According to LDA, Pd5AgTe in P4/mmm has a formation enthalpy of -0.16 eV atom⁻¹. At the PBEsol level, Ti3Ge in Pm-3n shows a formation enthalpy of -0.47 eV atom⁻¹. According to r2SCAN+rVV10, Ga2AlAs3 in Pmm2 (remark: doubtful: it includes the strain energy of another functional's geometry) has a formation enthalpy of -0.49 eV atom⁻¹. According to r2SCAN+SOC, TaW5Mo2 in I4/mmm has a formation enthalpy of -0.05 eV atom⁻¹. At the LDA level, NbV2C2 in R-3m shows a formation enthalpy of -0.55 eV atom⁻¹. According to HSE06, Nb6SbAl in Pm-3 (remark: doubtful: it includes the strain energy of another functional's geometry) has a formation enthalpy of -0.32 eV atom⁻¹. According to r2SCAN+D3(BJ)-ATM, HgZnO2 in R3m has a formation enthalpy of -0.89 eV atom⁻¹. At the r2SCAN+SOC level, Mg2NbZn3 in P4/mmm shows a formation enthalpy of -0.06 eV atom⁻¹.